Calculated properties

formula & symmetry & system & functional & remark & result \\
\hline
Fe2Co2PtNi(11-20) surface & No. 164 & film thickness 8.1 Å & LDA & - & net moment 1.68 μB/atom \\
ordered SnS1.5Te0.5 & No. 12 & 2D form, 2-layer stack & r2SCAN+D3(BJ) & - & electron affinity 5.30 eV \\
Cs2UO4 & I4/mmm & (100) surface, 6.6 Å film & HSE06 & - & mean distance to the nearest neighbour 2.275 Å; distance between the film's outermost nuclei 4.468 Å; shortest distance between two atoms 1.819 Å \\
Nb4MoGe3(101) surface & No. 140 & film thickness 11.3 Å & HISS & - & density of states within about 0.2 eV of the Fermi level 0.338 states/eV per atom \\
Ni2AgZnF8 & No. 65 & neutral Ag-on-Ni antisite (Ag_Ni), periodic cell with 24 atoms & r2SCAN & not the ground state; doubtful: the average over energy may be far from the value at the Fermi level itself, and can even change the other way & density of states within about 0.4 eV of the Fermi level 0.422 states/eV per atom; spin polarisation near the Fermi level -29.21 % \\
Hf2Ru6C & No. 225 & neutral missing Ru atom (v_Ru), periodic cell with 36 atoms & HSE06 & - & density of states within about 0.4 eV of the Fermi level 0.563 states/eV per atom \\
CaPtAl2 & R3m & (11-20) surface, 10.8 Å film & LDA & doubtful & density of states within about 0.2 eV of the Fermi level 0.444 states/eV per atom \\
MgZrPd2 & P4/mmm & neutral Pd vacancy, 32-atom cell & r2SCAN-L & - & density of states within about 0.4 eV of the Fermi level 0.762 states/eV per atom \\